Rb<sub>3</sub>Bi<sub>2</sub>F<sub>9</sub> (space group P-3m1, No. 164) by r²SCAN → ρ 4.56 g cm⁻³, energy above the lowest-energy combination of other phases 113 meV per atom, E<sub>coh</sub> 3.74 eV atom⁻¹